DFT results

the LaRh4Sn6 (001) surface (I-42m) (9.6 Å slab) was studied in HSEsol, where its work function φ equals 4.60 eV.

MoCo3Si3Ge (P1) was studied in WC (remark: doubtful: it includes the strain energy of another functional's geometry), where its formation energy equals -0.37 eV per atom.